| Compound | Symmetry | System | Theory | Result | experiment |
|---|---|---|---|---|---|
| tetragonal niobium chromium nitride Nb₂CrN₃ | I4/mmm | - | PET-OMat-S (machine-learned potential) | shear modulus (VRH average) 110.3 GPa; Young's modulus (Voigt–Reuss–Hill average) 291.2 GPa; elastic stiffness constant C11 422.8 GPa; elastic stiffness constant C12 268.2 GPa; elastic stiffness constant C13 145.1 GPa; elastic stiffness constant C33 473.2 GPa | - |
| monoclinic scandium aluminum oxide ScAlO₃ | P2₁/m | - | r²SCAN | shear modulus (VRH average) 77.86 GPa; Young's modulus (Voigt–Reuss–Hill average) 201.0 GPa; νH 0.291; isotropic aggregate VP 8.858 km/s; S-wave velocity of the polycrystalline material 4.811 km/s | ScAlO3 (Pnma): transverse speed of sound = 4.86 km/s (polycrystal, bulk density 4.15 g/cm3); ScAlO3 (perovskite, Pnma): shear modulus = 140 GPa (isotropic aggregate), longitudinal speed of sound = 10.08 km/s (isotropic aggregate) |
| UPt4Ag | F-43m | - | PET-OMat-S (machine-learned potential) | shear modulus (VRH average) 87.37 GPa; Young's modulus (Voigt–Reuss–Hill average) 225.2 GPa; elastic stiffness constant C11 262.4 GPa; elastic stiffness constant C12 135.5 GPa; elastic stiffness constant C44 108.2 GPa; νH 0.289 | - |
| MnAuAg | I4mm | - | PET-OMat-S (machine-learned potential) | shear modulus (VRH average) 22.55 GPa; Young's modulus (Voigt–Reuss–Hill average) 63.04 GPa; elastic stiffness constant C11 108.8 GPa; elastic stiffness constant C12 108.4 GPa; elastic stiffness constant C13 86.44 GPa; elastic stiffness constant C33 147.2 GPa | - |
| Ta6W5Co | Immm | - | EAM (force field) | shear modulus (VRH average) 87.94 GPa; Young's modulus (Voigt–Reuss–Hill average) 232.4 GPa; νH 0.321; isotropic aggregate VP 4.394 km/s; S-wave velocity of the polycrystalline material 2.255 km/s; Debye characteristic temperature from elastic data 295.3 K | - |
| trigonal In₂CF₂ | P3̄m1 | - | r²SCAN | shear modulus (VRH average) 55.49 GPa; Young's modulus (Voigt–Reuss–Hill average) 145.6 GPa; elastic stiffness constant C11 216.6 GPa; elastic stiffness constant C12 78.10 GPa; elastic stiffness constant C13 104.8 GPa; elastic stiffness constant C33 159.8 GPa | - |
| TaP | I41md | - | PET-OMat-S (machine-learned potential) | shear modulus (VRH average) 116.5 GPa; Young's modulus (Voigt–Reuss–Hill average) 294.5 GPa; elastic stiffness constant C11 345.2 GPa; elastic stiffness constant C12 164.8 GPa; elastic stiffness constant C13 138.9 GPa; elastic stiffness constant C33 299.2 GPa | - |
| cubic hafnium manganese iridium germanide HfMnIrGe | F4̄3m | constrained to the TiMnIrGe lattice | r²SCAN | shear modulus (VRH average) 131.4 GPa; Young's modulus (Voigt–Reuss–Hill average) 348.3 GPa; elastic stiffness constant C11 506.1 GPa; elastic stiffness constant C12 244.9 GPa; elastic stiffness constant C44 132.0 GPa | - |
| trigonal intermetallic Fe₂Pb | P3̄m1 | - | PET-OMat-S (machine-learned potential) | shear modulus (VRH average) 10.42 GPa; Young's modulus (Voigt–Reuss–Hill average) 30.17 GPa; elastic stiffness constant C11 118.3 GPa; elastic stiffness constant C12 98.30 GPa; elastic stiffness constant C13 68.85 GPa; elastic stiffness constant C33 146.8 GPa | - |
| triclinic lanthanum aluminum gallium oxide La₄AlGa₃O₁₂ | P1̄ | - | GGA-PBEsol | shear modulus (VRH average) 88.46 GPa; Young's modulus (Voigt–Reuss–Hill average) 227.1 GPa; νH 0.284; isotropic aggregate VP 6.418 km/s; S-wave velocity of the polycrystalline material 3.528 km/s | - |
| tetragonal intermetallic Nb₅MnPt₄ | P4/mmm | - | PET-OMat-S (machine-learned potential) | shear modulus (VRH average) 50.23 GPa; Young's modulus (Voigt–Reuss–Hill average) 139.7 GPa; elastic stiffness constant C11 369.7 GPa; elastic stiffness constant C12 100.2 GPa; elastic stiffness constant C13 161.2 GPa; elastic stiffness constant C33 335.4 GPa | - |
| Ag3In5 | Pmmm | - | PET-MAD-S 1.6 (machine-learned potential) | shear modulus (VRH average) 6.59 GPa; Young's modulus (Voigt–Reuss–Hill average) 18.97 GPa; νH 0.438; isotropic aggregate VP 2.642 km/s; S-wave velocity of the polycrystalline material 0.875 km/s; Debye characteristic temperature from elastic data 106.4 K | - |